First-principles data

Formula & Symmetry & System & Method & Remark & Result \\
\hline
double perovskite Cs$_{2}$NaYCl$_{6}$ & - & neutral missing cesium atom (VCs), supercell size: 30 atoms & LDA & doubtful & total spin magnetic moment of the cell 0.000 μ_B; largest local spin magnetic moment μ$_{spin}$ 0.000 μ_B \\
Rh$_{7}$Al & Fm$\bar{3}$m & substitutional palladium on the rhodium site (PdRh) (next to 2 Al and 10 Rh), sublattice concentration 1/28 & GGA-PBEsol & - & D(E) averaged from about 0.4 eV below to about 0.4 eV above E$_{F}$ 0.992 states/eV per atom \\
In5NP3As & R3m & (11-20) surface, 4.1 Å film & TM & - & IP 5.43 eV \\
Ag$_{9}$In$_{2}$Bi & P4/mmm & neutral missing indium atom (VIn), 24 atoms per supercell, pure elements as reference & r²SCAN & - & E$_{form}$ 1.01 eV \\
Cu$_{3}$P$_{2}$O$_{8}$ & R3 & - & r²SCAN & not the ground state & theoretical maximum gap around the Fermi energy 2.381 eV; theoretical electronic gap between occupied and empty levels 1.164 eV \\
Y$_{3}$Pt$_{2}$Zn$_{9}$ & C2/m & neutral missing zinc atom (VZn) (8-fold site), supercell size: 28 atoms & r²SCAN+SOC & - & D(E) averaged from about 0.4 eV below to about 0.4 eV above E$_{F}$ 0.463 states/eV per atom \\
Fe$_{2}$Ir$_{5}$Ni$_{2}$ (001) surface & C2/m & 11.1-Å-thick slab & r²SCAN & not the ground state & average nearest-neighbor distance 2.562 Å; vertical distance between the film's topmost and bottommost nuclei 9.377 Å; minimum nearest-neighbour distance 2.500 Å \\
GaAl$_{6}$P$_{3}$As$_{4}$ & C2/m & substitutional zinc on the aluminum site (ZnAl) (next to 5 As and 1 P), sublattice concentration 1/18 & GAM & - & D(E) averaged from about 0.4 eV below to about 0.4 eV above E$_{F}$ 0.382 states/eV per atom \\
La3Au2As4 & - & (010) film, about 8 Å thick (on the ordered crystal's own axes), with Sb for the outermost As & GGA-PBEsol & - & electron work function 4.17 eV \\
V$_{3}$TeSe & Cmcm & - & rev-vdW-DF2 & doubtful: it relaxed to a cell whose proportions differ from the given one's by over 8% & atomic volume 18.1 Å3/atom \\
Ba$_{3}$PAs & Cmmm & substitutional germanium on the arsenic site (GeAs) (4-fold site), sublattice concentration 1/6 & HSEsol & - & theoretical maximum gap around the Fermi energy 0.495 eV; theoretical electronic gap between occupied and empty levels 0.495 eV; total spin magnetic moment of the cell 1 μ_B; largest local spin magnetic moment μ$_{spin}$ 0.524 μ_B \\
Ta3Mo5 & I4/mmm & - & GGA-PBEsol & - & D(E) averaged from about 0.2 eV below to about 0.2 eV above E$_{F}$ 0.519 states/eV per atom; arithmetic mean of the Voigt and Reuss shear moduli 109.0 GPa; Young's modulus (Voigt–Reuss–Hill average) 286.4 GPa; C11 390.4 GPa; C12 215.3 GPa; C13 161.9 GPa \\
Hf$_{2}$Zr$_{2}$S$_{5}$Se$_{3}$ & Pm & neutral sulfur on the selenium site (SSe) (site 3 of 3), 24 atoms per supercell, pure elements as reference & rVV10 & - & E$_{form}$ -0.64 eV \\
Ba3GaO5 & I4/mcm & neutral Ga vacancy, 36-atom cell & OFR2 & - & D(E) averaged from about 0.4 eV below to about 0.4 eV above E$_{F}$ 0.759 states/eV per atom \\
Cr3Si-type Mo$_{3}$Si & - & substitutional copper on the molybdenum site (CuMo), sublattice concentration 1/24 & rVV10 & - & D(E) averaged from about 0.4 eV below to about 0.4 eV above E$_{F}$ 0.522 states/eV per atom \\
Ni3InSnS2 & R-3m & - & GGA-PBEsol & - & D(E) averaged from about 0.4 eV below to about 0.4 eV above E$_{F}$ 0.484 states/eV per atom \\
YZrB$_{4}$ (11$\bar{2}$0) surface & P6/mmm & 4.8-Å-thick slab & HSEsol & - & electron work function 3.64 eV \\
BaZnIn$_{3}$ & I4mm & substitutional magnesium on the zinc site (MgZn), sublattice concentration 1/5 & r²SCAN & - & D(E) averaged from about 0.4 eV below to about 0.4 eV above E$_{F}$ 0.353 states/eV per atom \\
Ta$_{2}$CrB$_{6}$ & P6/mmm & substitutional phosphorus on the boron site (PB) (site 1 of 2), sublattice concentration 1/24 & HSE & - & D(E) averaged from about 0.4 eV below to about 0.4 eV above E$_{F}$ 0.234 states/eV per atom; spin polarisation of the electronic states near the Fermi level 1.45 %; total spin magnetic moment of the cell 10.3 μ_B; largest local spin magnetic moment μ$_{spin}$ 2.824 μ_B \\
Nb$_{2}$WAlC$_{2}$ & P6$_{3}$mc & substitutional tin on the aluminum site (SnAl), sublattice concentration 1/8 & r²SCAN+rVV10 & - & ΔE$_{sub}$ 0.86 eV \\
Ta$_{3}$Mn$_{3}$Co$_{3}$AlGa$_{2}$ & Imm2 & - & MACE-MPA-0 (machine-learned potential) & - & incompressibility 208 GPa \\
CoCu2Al3 & P3m1 & (11-20) surface, 4.1 Å film & PBEsol+DMFT & - & maximum long-time d-shell magnetic moment in the paramagnetic phase 0.991 μ_B; largest instantaneous d-electron local moment 1.586 μ_B; quasiparticle mass enhancement 2.151 \\
In$_{4}$SbSe$_{3}$ & I4/mmm & neutral missing selenium atom (VSe) (site 1 of 2), supercell size: 32 atoms & HISS & - & D(E) averaged from about 0.4 eV below to about 0.4 eV above E$_{F}$ 0.247 states/eV per atom \\
TaFe$_{4}$Zn & F$\bar{4}$3m & neutral missing tantalum atom (VTa), 24 atoms per supercell, pure elements as reference & SevenNet-0 (machine-learned potential) & - & E$_{form}$ 2.51 eV \\
MnCo$_{3}$ (100) surface & I4/mmm & 6.9-Å-thick slab & r²SCAN & doubtful: it includes the strain energy of another functional's geometry & surface energy 1.89 J/m² \\
LaNi$_{2}$O$_{4}$ & C2/c & substitutional strontium on the lanthanum site (SrLa), sublattice concentration 1/4 & r²SCAN & - & cell parameter a 8.223 Å; length of lattice vector b 9.635 Å; lattice parameter c 5.847 Å; average distance from the dopant site to its 8 nearest neighbors 2.589 Å; atomic volume change ΔΩ/Ω$_{0}$ 0.643 % \\
In$_{4}$S$_{2}$Se$_{3}$Te & Pm & - & rVV10 & - & heat of formation -0.46 eV/atom \\
Ge$_{5}$Si$_{2}$C$_{9}$ & Pm & neutral missing carbon atom (VC) (site 8 of 9), 32 atoms per supercell, pure elements as reference & r²SCAN & doubtful: it includes the strain energy of another functional's geometry & E$_{form}$ 0.10 eV \\
YSc$_{2}$Sb$_{3}$ (100) surface & I4/mmm & 8.4-Å-thick slab & r²SCAN & - & theoretical band-gap energy 0.00 eV \\
CsKZnSn & Ama2 & neutral missing zinc atom (VZn), 32 atoms per supercell, pure elements as reference & LDA & doubtful: it includes the strain energy of another functional's geometry & E$_{form}$ 0.72 eV \\
Rb$_{4}$TlF$_{5}$ & I4 & neutral missing thallium atom (VTl), 40 atoms per supercell, pure elements as reference & WC & doubtful: it includes the strain energy of another functional's geometry & E$_{form}$ 1.93 eV \\
Ba$_{3}$Ni$_{2}$O$_{6}$ (101) surface & I4/mmm & 11.4-Å-thick slab & GGA-PBEsol & doubtful & electron work function 4.05 eV \\